At the PBEsol level, a (110) slab of intermetallic NbRhCoGa [F-43m] (8.6-Å-thick slab) shows a theoretical band gap of 0.00 eV. At the PBEsol level, a (100) slab of intermetallic Hf$_2$Rh$_2$Au [P4/mbm] (7.4-Å-thick slab) shows a theoretical band gap of 0.00 eV. At the r²SCAN level, the (100) surface of Sr2Ir2Si [C2/c] (9.6 Å film) shows a theoretical band gap of 0.00 eV. According to HSE06, HgZn4Se2Te3 [R3m] has a theoretical band gap of 0.63 eV. At the HSE06 level, the (001) surface of Ta10Nb [C2/m] (7.1 Å film) shows a theoretical band gap of 0.00 eV. According to PBEsol, GdNi2Pd2In [Imm2] has a theoretical band gap of 0.00 eV. According to HISS, the lutetium molybdenum oxide Lu$_2$MoO$_6$ [I-42m] has a theoretical band gap of 5.68 eV. At the HSE06 level, the (11-20) surface of CaHgO2 [P63/mmc] (8.9 Å film) shows a theoretical band gap of 3.70 eV. At the HSE06 level, a (110) slab of intermetallic ScAg$_8$ [I4/mmm] (12.2-Å-thick slab) shows a theoretical band gap of 0.00 eV. At the HSE12s level, BeHg$_3$Te$_2$S$_2$ [Cmm2] shows a theoretical band gap of 0.83 eV. According to HISS, a (101) slab of niobium tungsten silicide Nb$_4$WSi$_3$ [I4/mcm] (9.0-Å-thick slab) has a theoretical band gap of 0.00 eV. According to r²SCAN, a (110) slab of intermetallic HfZrAuAg [P4mm] (12.2-Å-thick slab) has a theoretical band gap of 0.00 eV. According to HISS, a two-dimensional crystal of YClBr$_2$ [C2/m] (layer count 5) has a theoretical band gap of 5.64 eV. According to HSE06, a (110) slab of intermetallic Nb$_3$Ru [Cmcm] (10.4-Å-thick slab) has a theoretical band gap of 0.00 eV. According to HSEsol, the cesium bismuth fluoride Cs$_2$BiF$_6$ [Fm-3m] has a theoretical band gap of 0.00 eV. According to HSE06, TiRh3 [P63/mmc] has a theoretical band gap of 0.00 eV. As measured, TiRh3 (Pm-3m) has a band gap of 0 eV (a metal, no gap).